monoclinic zinc tungstate | HSE06 | calculated minimum direct energy gap 4.44 eV